Computed values

Cl-terminated Si(001)-(2×1), reaction Sn (second layer) + Si (top layer) → Sn (top layer) + Si (second layer) (direct exchange between the top two layers; the two bonded atoms swap places directly, with no adatom or vacancy to help), 2.36 nm² cell
functional: transition-state theory on RPBE//r2SCAN+rVV10
remark: not checked against measurements
log₁₀ of the first-order rate constant for barrier crossing at 400 °C, in s⁻¹: -8.8
log₁₀ of the first-order rate constant for barrier crossing at 600 °C, in s⁻¹: -3.7
log₁₀ of the first-order rate constant for barrier crossing at 800 °C, in s⁻¹: -0.5
log₁₀ of the first-order rate constant for barrier crossing at 1000 °C, in s⁻¹: 1.6

otherwise H-passivated Si(001)-2×1 surface, reaction SiH2Cl* → SiH* + HCl(g) (elimination from an adsorbed fragment; the group's Cl leaves with one of its own H atoms) at the two atoms of one dimer (Ge-SiH2Cl and Ge-H), 2.36 nm² cell
functional: transition-state theory on r2SCAN+rVV10
remark: not checked against measurements
log10(k/s⁻¹) from the start of the reaction path at 400 °C: -7.7
log10(k/s⁻¹) from the start of the reaction path at 600 °C: -2.7
log10(k/s⁻¹) from the start of the reaction path at 800 °C: 0.4
log10(k/s⁻¹) from the start of the reaction path at 1000 °C: 2.5

GaN(0001) with co-adsorbed H on surrounding sites, reaction C2H5* → H* + C2H4(g) (β-hydride elimination; the group's β H atom goes to a surface Ga atom that is two bonds from its site) at two neighbouring top atoms (Ga-C2H5 and Ga-H), H on three top atoms in four, 1.05 nm² cell
functional: transition-state theory on r2SCAN+rVV10
remark: not checked against measurements; the products lie above the transition state
log₁₀ of the first-order rate constant for barrier crossing at 700 °C, in s⁻¹: 8.1
log₁₀ of the first-order rate constant for barrier crossing at 900 °C, in s⁻¹: 8.9
log₁₀ of the first-order rate constant for barrier crossing at 1100 °C, in s⁻¹: 9.6

bare Mo(110), reaction N2H4 → NHNH2* + H* (dissociative adsorption), 1.12 nm² cell
functional: transition-state theory on RPBE//r2SCAN+rVV10
remark: r2SCAN+rVV10 missed its lab check on barriers
log₁₀ of the first-order rate constant for reaction from the adsorbed state, in s⁻¹, at 100 °C: 5.6
log₁₀ of the first-order rate constant for reaction from the adsorbed state, in s⁻¹, at 200 °C: 7.1
log₁₀ of the first-order rate constant for reaction from the adsorbed state, in s⁻¹, at 300 °C: 8.1
log₁₀ of the first-order rate constant for reaction from the adsorbed state, in s⁻¹, at 400 °C: 8.8